## monoclinic HfO2 [P21/c], Ti on Hf's site, charge -1, spin 1/2, about C1 symmetry, nucleus: Hf with 7 O at 2.04 to 2.29 Å, 3.22 Å from the atom with the most spin
DD-PBE0 on HSE06 geometries results
remark: hardly checked against measurements for such a metal; the isotropic part lacks core polarization
A_iso(¹⁷⁷Hf): 4.15 MHz
dipolar ¹⁷⁷Hf hyperfine coupling constant T (A∥ = a_iso + 2T): 0.18 MHz